DFT results

Task: estimate the Boltzmann equation in r2SCAN result for Ca7Pb6La2Ge6Si3O34 (P-6) (temperature: 300).
Answer: Tr(κL)/3 at 300 K from DFT (r2SCAN) and the Boltzmann transport equation 1.06 W m⁻¹ K⁻¹, 300 K lattice thermal conductivity (LTC) in the lowest-κ direction from r2SCAN Boltzmann transport calculations 0.97 W m⁻¹ K⁻¹, lattice thermal conductivity anisotropy ratio κ_max/κ_min at 300 K (BTE, r2SCAN) 1.30, mean fractional phonon linewidth ⟨Γ/ω⟩ at T = 300 K from r²SCAN 3.6 % and fraction of the phonon thermal conductivity carried by interband tunneling at 300 K (r2SCAN BTE) 39.63 %

Q: What does Boltzmann equation in r2SCAN+rVV10 give for chalcopyrite AgInTe2 (temperature: 300)?
A: The Tr(κL)/3 at 300 K from DFT (r2SCAN) and the Boltzmann transport equation is 1.56 W m⁻¹ K⁻¹, the 300 K lattice thermal conductivity (LTC) in the lowest-κ direction from r2SCAN Boltzmann transport calculations is 1.52 W m⁻¹ K⁻¹, the lattice thermal conductivity anisotropy ratio κ_max/κ_min at 300 K (BTE, r2SCAN) is 1.09, the mean relative phonon linewidth at 300 K (BTE, r2SCAN) is 5.00 % and the fraction of the phonon thermal conductivity carried by interband tunneling at 300 K (r2SCAN BTE) is 6.00 %.
Measurements on it find a thermal conductivity of 0.8 W/(m K) (chalcopyrite, polycrystal, total thermal conductivity).

Task: estimate the Boltzmann equation in r2SCAN result for AgAlGe2As4 (I-4) (temperature: 300, grain: 50).
Answer: Tr(κL)/3 at 300 K from DFT (r2SCAN) and the Boltzmann transport equation 9.59 W m⁻¹ K⁻¹, 300 K lattice thermal conductivity (LTC) in the lowest-κ direction from r2SCAN Boltzmann transport calculations 8.39 W m⁻¹ K⁻¹, lattice thermal conductivity anisotropy ratio κ_max/κ_min at 300 K (BTE, r2SCAN) 1.22, mean relative phonon linewidth at 300 K (BTE, r2SCAN) 0.84 %, fraction of the phonon thermal conductivity carried by interband tunneling at 300 K (r2SCAN BTE) 0.69 % and r2SCAN orientationally averaged lattice thermal conductivity κ_lat for 50 nm grains at 300 K 3 W m⁻¹ K⁻¹

Task: estimate the Boltzmann equation in r2SCAN+rVV10 result for HgCd2ZnSe4 (P-42m) (temperature: 300).
Answer: Tr(κL)/3 at 300 K from DFT (r2SCAN) and the Boltzmann transport equation 1.30 W m⁻¹ K⁻¹, 300 K lattice thermal conductivity (LTC) in the lowest-κ direction from r2SCAN Boltzmann transport calculations 1.25 W m⁻¹ K⁻¹, lattice thermal conductivity anisotropy ratio κ_max/κ_min at 300 K (BTE, r2SCAN) 1.11, mean relative phonon linewidth at 300 K (dispersion-corrected r2SCAN) 3.9 % and fraction of the phonon thermal conductivity carried by interband tunneling at 300 K (r2SCAN BTE) 8.97 %